CHf6N5 [C2/m, #12]
functional: r²SCAN
remark: metallic, and in good metals electrons carry most of the heat
electronic thermal conductivity κe at 300 K estimated using the Wiedemann-Franz law: 44 W/(m K)
Pugh ratio (K/G): 1.55
speed of sound (longitudinal): 6.12 km/s
speed of sound (transverse waves): 3.61 km/s
average acoustic velocity: 4.00 km/s
Debye temperature: 523 K
minimum lattice thermal conductivity κ_min: 1.4 W/(m K)

gold indium antimonide (Au3In2Sb) [Cmcm, #63]
functional: r²SCAN
computed bandgap energy: 0.00 eV

thallium bismuth manganese bromide (TlBiMnBr6) [P-31c, #163]
functional: r²SCAN+U+rVV10
computed lowest direct bandgap: 3.27 eV
computed band gap with SOC: 2.21 eV

barium calcium magnesium fluoride (BaCaMgF6) [P-31c, #163]
functional: r²SCAN
shear modulus μ: 22.3 GPa
Young's modulus: 59.4 GPa
Poisson ratio (ν): 0.33
density: 3.50 g/cm3
incompressibility K: 56.4 GPa
universal anisotropy index A^U: 1.4

Mg-Pd-Au compound Mg5Pd2Au [Pbam, #55]
functional: r²SCAN
ħω_p (intraband, unscreened): 5.89 eV
lowest principal unscreened plasma frequency: 5.51 eV
energy of the lowest-lying plasmon: 8.40 eV
Q_LSP (−ε′/ε″) at 633 nm: 1.4
total solar absorptance of an opaque surface: 21 %
light transmittance τv of a 10 nm layer: 33 %

strontium tin antimonide (Sr2SnSb2) [P4/mbm, #127]
functional: r²SCAN+rVV10
spectral width of the hyperbolic regime: 0.00 eV
absorptive part ε2 of the interband dielectric function averaged from 800 to 2500 nm: 17

V4Au2CN [P-3m1]
functional: r²SCAN
real part of the dielectric function at 633 nm: 1.2
imaginary relative permittivity (2nk) at 633 nm: 35

KO6SV [P212121, #19]
functional: r²SCAN
energy spacing of the two uppermost valence bands: 0.00 eV